When Ni1 Pd1 Te3 in #6 is calculated with r2SCAN meta-GGA, the small-sphere absorption in water over the 400–700 nm range is 20 μm²/μm³ and the small-sphere absorption in water over the 700–1350 nm range is 3.9 μm²/μm³. We ran r2SCAN meta-GGA on BaAg9Zn3 in C2/m and found that its small-sphere absorption in water over the 400–700 nm range is 24 μm²/μm³ and its small-sphere absorption in water over the 700–1350 nm range is 2.8 μm²/μm³. When B1 Cu2 Mg2 Pt4 in #139 is calculated with r2SCAN meta-GGA, the small-sphere absorption in water over the 400–700 nm range is 17 μm²/μm³ and the small-sphere absorption in water over the 700–1350 nm range is 6.8 μm²/μm³. When Al1 Ga6 Zr1 in #65 is calculated with r2SCAN meta-GGA, the small-sphere absorption in water over the 400–700 nm range is 7.4 μm²/μm³ and the small-sphere absorption in water over the 700–1350 nm range is 2.5 μm²/μm³. We ran r2SCAN meta-GGA on As2 C2 Ti3 V1 in #156 and found that its small-sphere absorption in water over the 400–700 nm range is 14 μm²/μm³ and its small-sphere absorption in water over the 700–1350 nm range is 5.2 μm²/μm³. When Pd1 Pt14 W1 in #123 is calculated with r2SCAN meta-GGA, the small-sphere absorption in water over the 400–700 nm range is 9.8 μm²/μm³ and the small-sphere absorption in water over the 700–1350 nm range is 2.1 μm²/μm³. We ran r2SCAN+rVV10 on Au1 S1 Te2 Y4 in #10 and found that its small-sphere absorption in water over the 400–700 nm range is 19 μm²/μm³ and its small-sphere absorption in water over the 700–1350 nm range is 12 μm²/μm³. When Mg2AlSi2 in P-1 is calculated with r2SCAN meta-GGA, the small-sphere absorption in water over the 400–700 nm range is 8.8 μm²/μm³ and the small-sphere absorption in water over the 700–1350 nm range is 5.2 μm²/μm³. We ran r2SCAN meta-GGA on CoZn7 in Fm-3m and found that its small-sphere absorption in water over the 400–700 nm range is 9.6 μm²/μm³ and its small-sphere absorption in water over the 700–1350 nm range is 3.8 μm²/μm³. When YIr2In7 in I4/mmm is calculated with r2SCAN meta-GGA, the small-sphere absorption in water over the 400–700 nm range is 18 μm²/μm³ and the small-sphere absorption in water over the 700–1350 nm range is 6.6 μm²/μm³. When Au3 Ba2 Ge4 Pt1 in #115 is calculated with r2SCAN meta-GGA, the small-sphere absorption in water over the 400–700 nm range is 22 μm²/μm³ and the small-sphere absorption in water over the 700–1350 nm range is 6.7 μm²/μm³. When Cu2 La2 Sn3 in #63 is calculated with r2SCAN meta-GGA, the small-sphere absorption in water over the 400–700 nm range is 13 μm²/μm³ and the small-sphere absorption in water over the 700–1350 nm range is 4.6 μm²/μm³. When NbPN3 in Amm2 is calculated with r2SCAN meta-GGA, the small-sphere absorption in water over the 400–700 nm range is 8.6 μm²/μm³ and the small-sphere absorption in water over the 700–1350 nm range is 3.9 μm²/μm³. We ran r2SCAN meta-GGA on Bi3 Ge1 Pd4 Sr2 in #115 and found that its small-sphere absorption in water over the 400–700 nm range is 30 μm²/μm³ and its small-sphere absorption in water over the 700–1350 nm range is 5.9 μm²/μm³. When La4CoRu3Si4 in P-4m2 is calculated with r2SCAN meta-GGA, the small-sphere absorption in water over the 400–700 nm range is 14 μm²/μm³ and the small-sphere absorption in water over the 700–1350 nm range is 6.3 μm²/μm³. When B10 Ni1 Sr2 in #55 is calculated with r2SCAN meta-GGA, the small-sphere absorption in water over the 400–700 nm range is 17 μm²/μm³ and the small-sphere absorption in water over the 700–1350 nm range is 2.7 μm²/μm³.